{"formula": "Hf₂TiSnO₈", "sg": "P2", "xc": "PBE", "polycrystalline transverse sound velocity [km/s]": 2.654, "Debye temperature from elastic constants [K]": 372.9}
{"formula": "IrO2", "case": "(100) film, about 11 Å thick, with S for the outermost O", "xc": "r2SCAN+SOC", "workfunction [eV]": 5.54}
{"formula": "PbSnI6", "sg": "R3", "xc": "PBE+D3(BJ)", "single-crystal elastic constant C13 [GPa]": 7.94, "single-crystal elastic constant C33 [GPa]": 20.47, "single-crystal elastic constant C44 [GPa]": 5.63, "Voigt-Reuss-Hill Poisson ratio ν_VRH": 0.299}
{"formula": "HfTiN₂", "sg": "C2/m", "xc": "PBEsol", "unit-cell parameter a [Å]": 10.22, "cell length b [Å]": 3.089, "lattice constant c [Å]": 5.365, "β (conventional cell) [deg]": 99.92}
{"formula": "tungsten disulfide", "case": "ultrathin sheet", "xc": "HSEsol", "calculated VBM–CBM gap [eV]": 2.48}
{"formula": "MnFe3F8", "sg": "Cmmm", "case": "neutral Mn-on-Fe antisite (site 1 of 2), 24-atom cell, from the pure elements", "xc": "PBEsol", "remark": "not the ground state", "ΔE_f [eV]": -1.08}
{"formula": "YFe₂Si₂(100) surface", "sg": "I4/mmm", "case": "3.9 Å thick layer", "xc": "PBEsol", "remark": "doubtful", "workfunction [eV]": 4.36}
{"formula": "Li₂IrReO₆", "sg": "R-3", "xc": "MACE-MPA-0 (machine-learned potential)", "single-crystal elastic constant C44 [GPa]": 100.1}
{"formula": "TaNbCN", "sg": "Pmm2", "case": "neutral oxygen at an interstitial site (Oᵢ), 32-atom simulation cell", "xc": "r²SCAN", "largest displacement magnitude among host-lattice atoms [Å]": 0.201}
{"formula": "WTeS", "sg": "C2/m", "case": "sheet, 1 layer", "xc": "r²SCAN", "electron effective mass m* [mₑ]": 0.59}
{"formula": "Ga₄P₂AsSb(010) surface", "sg": "Cm", "case": "4.0 Å thick layer", "xc": "HSE06@PBE", "valence band maximum below the vacuum level [eV]": 5.62}
{"formula": "TaNbRu₂", "sg": "P4/mmm", "xc": "PBEsol", "unit-cell parameter a [Å]": 3.020, "lattice constant c [Å]": 6.829, "mass per unit volume [g cm⁻³]": 12.69, "mean nearest-neighbour distance [Å]": 2.698, "shortest interatomic distance [Å]": 2.660}